Crystal; Space group; Case; Method; Remark; Result
orthorhombic TiMoNi2Al4; Pmm2; Mn on the Mo site (Mn_Mo), 1 in every 4 substituted; HSE06; -; "density of states N(E) averaged over approximately EF ± 0.4 eV 0.339 states/eV per atom; spin polarization near EF 12.55 %; total spin magnetic moment of the cell 7.864 μ_B; max. atomic spin moment ms 3.895 μ_B"
Pt6Al3In5Si; R3; -; LDA; -; density of states N(E) averaged over approximately EF ± 0.4 eV 0.236 states/eV per atom
cubic CoMn; Pm-3m; -; LDA; -; "density of states N(E) averaged over approximately EF ± 0.4 eV 1.031 states/eV per atom; spin polarization near EF 63.54 %; max. atomic spin moment ms 2.625 μ_B"
hexagonal MnPdP; P-62m; neutral H at an interstitial site (H_i), cell size N_atoms = 27; HSE06; -; "density of states N(E) averaged over approximately EF ± 0.4 eV 0.324 states/eV per atom; spin polarization near EF -6.50 %; total spin magnetic moment of the cell 28.16 μ_B; max. atomic spin moment ms 3.349 μ_B"
monoclinic ScHf5N6; C2/m; C on the N site (C_N) (site 1 of 2), 1 in every 18 substituted; HSE06; -; density of states N(E) averaged over approximately EF ± 0.4 eV 0.236 states/eV per atom
tetragonal TiCu4ZnAl2; P4/mmm; Ga on the Zn site (Ga_Zn), 1 in every 4 substituted; r2SCAN; -; density of states N(E) averaged over approximately EF ± 0.4 eV 0.376 states/eV per atom
Sr2NiO4; I4/mmm; -; r2SCAN; -; "density of states N(E) averaged over approximately EF ± 0.4 eV 0.774 states/eV per atom; spin polarization near EF -21.93 %; max. atomic spin moment ms 0.503 μ_B"
orthorhombic Ta5Si3; Fmmm; Ni on the Si site (Ni_Si) (9-fold site), 1 in every 12 substituted; r²SCAN+rVV10; -; density of states N(E) averaged over approximately EF ± 0.4 eV 0.289 states/eV per atom
V2Te; P4/nmm; N substituting for Te, 1 in 8; r²SCAN+D3(BJ); -; density of states N(E) averaged over approximately EF ± 0.4 eV 0.737 states/eV per atom
trigonal Pd6Sb2P; P31m; -; OFR2; -; density of states N(E) averaged over approximately EF ± 0.4 eV 0.549 states/eV per atom
orthorhombic La2VRh3As4; C222; Pb on the As site (Pb_As) (site 2 of 3), 1 in every 12 substituted; r2SCAN; -; "density of states N(E) averaged over approximately EF ± 0.4 eV 0.486 states/eV per atom; spin polarization near EF 7.91 %; total spin magnetic moment of the cell 7.119 μ_B; max. atomic spin moment ms 2.251 μ_B"
monoclinic TaW2MoS8; Cm; -; vdW-DF; -; density of states N(E) averaged over approximately EF ± 0.4 eV 0.261 states/eV per atom
tetragonal Ti10Mn8FeRu; I4/mmm; -; PBEsol; -; "density of states N(E) averaged over approximately EF ± 0.4 eV 1.010 states/eV per atom; spin polarization near EF -33.15 %; GH 71.52 GPa; Young's modulus E in the Hill approximation 186.8 GPa; maximum zone-centre vibrational frequency of the computational cell 334.0 cm⁻¹; max. atomic spin moment ms 0.891 μ_B"
cubic Pd3In; Pm-3m; Bi on the Pd site (Bi_Pd), 1 in every 24 substituted; PBEsol; -; density of states N(E) averaged over approximately EF ± 0.4 eV 0.508 states/eV per atom
hexagonal Nb4B2SnS; P-6m2; neutral B-on-S antisite (B_S), cell size N_atoms = 32; HSE06; doubtful: the average over energy may be far from the value at the Fermi level itself, and can even change the other way; density of states N(E) averaged over approximately EF ± 0.4 eV 0.326 states/eV per atom
TlTe; C2/c; In substituting for Tl, 1 in 16; PBEsol; doubtful; density of states N(E) averaged over approximately EF ± 0.4 eV 0.270 states/eV per atom